DFT results

## TiBrCl₂ (space group Amm2, orthorhombic)
r2SCAN+U+rVV10 results
3d-projected electron count per Ti site in the occupied bands: 2.5
occupied Ti 3d band center relative to the valence band maximum: -2.71 eV
4p-projected electron count per Br site in the occupied bands: 5.3
occupied Br 4p band center relative to the valence band maximum: -2.67 eV
3p-projected electron count per Cl site in the occupied bands: 5.4
occupied Cl 3p band center relative to the valence band maximum: -3.41 eV

## Rb₂ZrS₄ (rubidium zirconium sulfide) (space group Pbca, orthorhombic)
r2SCAN+rVV10 results
VB1–VB2 splitting: 0.00 eV